{"formula": "Co(CH2CHCH2)(CO)3* → Co(CH2CHCH2)(CO)2* + CO* on H-precovered (15.4 nm⁻²) Co/Si-terminated CoSi(100)", "case": "1.56 nm² cell", "xc": "r2SCAN+rVV10//rev-vdW-DF2", "remark": "the same calculation in rev-vdW-DF2 missed its lab check on clean surfaces' barriers; the slab's lower magnetic state isn't used; the clean surface's value is doubtful", "energy of the transition state less that on the clean surface, both relative to the gas [eV]": 1.44}